DFT results

DFT (PBE) predicts that TiSiO₄ [No. 109] has a hole effective mass m_h* harmonically averaged over directions of 1.657 m_e.
PBE+D2 predicts that a thin film exposing the (0001) face of Mn₃Sn (about 8 Å thick) has a workfunction of 4.45 eV.
HSE06@PBE gives a two-dimensional (2D) nanosheet of ordered GeS₀.₂₅Se₀.₂₅Te₀.₅ [No. 6] (1 layer) (remark: doubtful) an E_vac − E_VBM of 4.72 eV.
DFT (r2SCAN) gives YPtGa₃ [No. 119] a calculated electronic band gap of 0.00 eV.